First-principles data

r2SCAN+rVV10 gives a film of hexagonal Ta2AlC (0001) on tetragonal PtS (101) (remark: this method failed a lab check: work of separation) a work of separation of 3.57 J/m².
r2SCAN meta-GGA predicts that crystalline Ti3NbN4 in contact with amorphous HfO2, interfacial oxygen 4.5 nm⁻² (remark: a learned potential made the glass) has a work function of the parted electrode of 5.937 eV.
r2SCAN+rVV10 gives CoAl(110) on Bi2O3(010) (bismite structure) (remark: the interface didn't stay intact; this method failed its lab check) a work of separation of 1.17 J/m², a work of adhesion (at most twice the metal's surface energy) of 1.17 J/m² and a contact angle of 124 degrees.
r2SCAN+rVV10 with HSE06 band edges predicts that ML MoS2 in contact with TiSe2 (remark: this method failed a lab check: a barrier's change between two contacts, against spectra) has an electron barrier of 1.222 eV and a hole barrier of 0.855 eV.